According to r²SCAN, Sr3CdIrO6 (space group R-3c) has a crystallographic density Dx of 7.04 g/cc, an energy relative to competing phases of -37 meV per atom and an E_coh of 4.99 eV atom⁻¹.
At the r²SCAN level, the (1 1 4) facet of scheelite ScVO4 shows a specific surface energy of 0.9 J/m².
According to r²SCAN+rVV10, huntite-type SmAl3(BO3)4 has an average volume per atom of 9 Å^3/atom.
At the r²SCAN+U level, GeV3O9 (space group P4/ncc) (temperature: 300) (remark: without scattering by spins) shows a maximum directional κL at 300 K from the r2SCAN+U phonon Boltzmann transport equation of 1.76 W/mK, an average lattice thermal conductivity of the isotopically pure crystal at 300 K (BTE, r2SCAN+U) of 1.64 W/mK, a κL along a at 300 K (BTE, r2SCAN+U) of 1.76 W/mK, a r2SCAN+U phonon thermal conductivity in the b direction at 300 K from the Boltzmann transport equation of 1.76 W/mK and a c-axis lattice thermal conductivity at 300 K from the Boltzmann transport equation with r2SCAN+U of 1.36 W/mK.
According to r²SCAN, the (21-30) facet of BaSn3O4 (space group P-62c) has a specific surface energy of 0.4 J/m².
According to r²SCAN+rVV10, the (1 0 2) facet of CaMg2H6 (space group P4/mmm) has a specific surface energy of 0.7 J/m².
At the G₀W₀@r²SCAN (with r²SCAN's spin-orbit coupling added) level, Bi2In2Se5 (space group P3m1) shows a theoretical direct QP gap (G₀W₀+SOC) of 0.43 eV and a theoretical Eg,dir − Eg (G0W0+SOC) of 0.00 eV.
At the the Bethe-Salpeter equation for an X-ray absorption spectrum (on r²SCAN's bands) level, La2O2Te (space group I4/mmm) shows a BSE absorption cross-section at the first O K-edge peak of 1.72 Mb.
According to phonons alone in r²SCAN, at 300 K, PmMg (space group Pm-3m) has a r2SCAN electron mean free path at 300 K of 2.8 nm.
At the r²SCAN level, Hf3Rh (space group Cmcm) shows a heat of formation of -0.4 eV atom⁻¹.
According to HSE, lithium niobite (LiNbO2) has a theoretical band gap of 2.4 eV.
According to r²SCAN, CsAu2Sn2 (space group I4/mmm) has an average volume per atom of 32 Å^3/atom.
At the derived from AMSET without the carriers' screening of phonons (r²SCAN's bands fitted to HSE06's, with spin-orbit coupling), and from the phonons' Boltzmann equation (r²SCAN) level, Al2GeTe (space group I-42d) shows a peak n-type ZT at 900 K with the lattice thermal conductivity scaled from 300 K of 0.4298.
At the r²SCAN+U with the gap of HSE06, with independent particles level, CrTiNbO6 (space group P4_2nm) shows an extinction coefficient κ of the film at a wavelength of 365 nm of 0.02 and an index of refraction of the film at 365 nm of 2.77.
At the r²SCAN level, La2B8O15 (space group P2/c) shows an average volume per atom of 9 Å^3/atom.
At the r²SCAN+U level, HfVBr6 (space group R3) (remark: the magnetic order is undecided) shows a maximum local moment m_max of 2.58 Bohr magnetons, a μ_0M_s of 0.14 T and a magnetic energy difference ΔE = E_other − EFM (lowest-energy other order) of 0.0 meV per magnetic atom.
At the Boltzmann equation in r²SCAN, with Y's mass set to 150.4 level, LiYS2 (space group R-3m) (temperature: 300, mass of: Y, mass: 150.4) shows a mean phonon Γ/ω at 300 K (r2SCAN BTE, atomic mass of one species altered) of 12.5 %.
According to an optimally tuned hybrid (PBE-based, with a spin-orbit correction), Zn4O3Se (space group I-42m) has a theoretical lowest direct band gap minus fundamental band gap from the optimally tuned hybrid of 0.00 eV.
According to TASK, HfGe2O6 (space group P42/mnm) has a theoretical energy difference ΔEg between the smallest direct and fundamental band gaps in TASK of 0.00 eV.
At the r²SCAN+D4 level, Pt5Ag7 (space group P-3m1) shows a magnetic moment per atom of 0.0 Bohr magnetons per atom.
According to Boltzmann equation in r²SCAN, with Al's mass set to 7, Al2GeSe (space group I-42d) (temperature: 300, mass of: Al, mass: 7.0) has a share of κ_lat due to interband phonon tunnelling at 300 K (r2SCAN, Boltzmann equation, mass substitution on one element) of 0.69 %, a four-phonon scattering fraction for heat-carrying modes at 300 K from the Boltzmann transport equation with r2SCAN and an altered atomic mass for one element of 7.4 %, a mean free path Λ50 at which the normalized cumulative κ_lat reaches 0.5 (r²SCAN BTE, one element's mass modified, T = 300 K) of 202.5 nm, a lattice thermal conductivity along the a axis at 300 K from the Boltzmann transport equation in r2SCAN with the atomic mass of one element changed of 36.77 W/mK, a b-axis lattice thermal conductivity at 300 K (BTE, r2SCAN) with the atomic mass of one element changed of 36.77 W/mK and a c-axis lattice thermal conductivity at 300 K from the Boltzmann transport equation in r2SCAN with the atomic mass of one element altered of 32.22 W/mK.
At the r²SCAN level, inverse Heusler Fe2CoAl shows a second-largest principal plasma energy ħω_p as a fraction of the largest of 1, a flat-surface solar absorptance of 38 %, a light transmittance τv of a layer of thickness 200 nm under daylight illumination of 0.00 %, a localized surface plasmon resonance quality factor −ε1/ε2 at 555 nm of 0.12, a reflectivity at 555 nm of 57 % and a variation of reflectance R with polarisation at 555 nm of 0 points.
According to Boltzmann equation in r²SCAN, PbHg2O4 (space group C2/m) has a proportion of κL due to wave-like phonon tunnelling at 300 K (Boltzmann equation, r2SCAN) of 2.05 %, a r2SCAN anisotropy ratio (max/min) of the lattice thermal conductivity κL at 300 K of 2.95, a lattice thermal conductivity along the least conductive direction at 300 K (r2SCAN) of 3.52 W/mK, a mean relative phonon linewidth at 300 K (r2SCAN) of 2.3 % and a direction-averaged lattice contribution to the thermal conductivity at 300 K from Boltzmann transport theory at the r2SCAN level of 6.56 W/mK.
According to r²SCAN, Pt2AuZn4 (space group Cmmm) has a magnetic moment per atom of 0.0 Bohr magnetons per atom.
According to r²SCAN+rVV10, Tm13In2 (space group P-1) has a crystallographic density Dx of 9.41 g/cc and a N(EF) of 0.89 per eV per atom.
At the r²SCAN+rVV10 level, Cu2MgSiSe4 (space group Pmn2_1) shows a G of 25 GPa and a tensile modulus of 67 GPa.
According to Boltzmann equation in r²SCAN+rVV10, Hg2ZnSe2S (space group Cmc2_1) has a proportion of κL due to wave-like phonon tunnelling at 300 K (Boltzmann equation, r2SCAN) of 20.12 %, a lattice thermal conductivity anisotropy ratio κ_max/κ_min at 300 K (BTE, r2SCAN) of 1.45, a smallest principal value of the lattice thermal conductivity tensor at 300 K from the Boltzmann transport equation with r²SCAN of 0.40 W/mK, a mean fractional phonon linewidth at T = 300 K from r²SCAN Boltzmann transport calculations of 6.66 % and a direction-averaged lattice contribution to the thermal conductivity at 300 K from Boltzmann transport theory at the r2SCAN level of 0.47 W/mK.
At the r²SCAN with independent particles and HSE06's gap, at 589 nm level, MgZnO2 (space group Pna21) shows a birefringence at 589 nm (if below the direct band gap) of 0.012 and a real part of the refractive index at 589 nm (provided the direct gap exceeds the photon energy) of 1.80.
At the r²SCAN level, CdSnAsP (space group I212121) shows a heat of formation of -0.2 eV atom⁻¹.
At the r²SCAN level, MgZr3 (space group Pm-3n) shows a crystallographic density Dx of 5.43 g/cc, an energy relative to competing phases of 128 meV per atom, an E_coh of 4.58 eV atom⁻¹ and a N(EF) of 1.19 per eV per atom.
According to r²SCAN, BaHgS2 (space group Pmc21) has a lattice thermal conductivity κa at 300 K from r2SCAN BTE calculations of 1.26 W/mK, a b-axis lattice thermal conductivity at 300 K from the Boltzmann transport equation with r2SCAN of 0.72 W/mK, a lattice contribution to the c-axis thermal conductivity at 300 K from Boltzmann transport theory at the r2SCAN level of 0.90 W/mK, a r2SCAN BTE mean free path Λ50 at 50% thermal conductivity accumulation at 300 K of 10.7 nm, an isotopically pure average lattice thermal conductivity at 300 K (r2SCAN, BTE) of 0.97 W/mK and a τ_4ph⁻¹/τ_tot⁻¹ for heat-carrying modes (r2SCAN-BTE, T = 300 K) of 13.0 %.
At the r²SCAN level, Sc3InN2 (space group P63/mmc) shows a minimum over directions of the phonon-limited resistivity ρ at 300 K (r2SCAN, with SOC correction if any) of 12.05 μΩ cm.